C₈H₁₂N₄ (P-1) | r2SCAN+D3(BJ) | theoretical density: 1.223 g/cm^3 | average nearest-neighbor distance: 1.143 Å | shortest bond length from C to its first coordination sphere: 1.088 Å | d_max from C to its first coordination shell: 1.531 Å
LiAlS2 (I-42d) | HSE06 | theoretical density: 2.063 g/cm^3 | average nearest-neighbor distance: 2.302 Å | lattice parameter a: 5.563 Å | cell length c: 10.20 Å | ⟨d⟩ from the Li site to its 4 NNs: 2.438 Å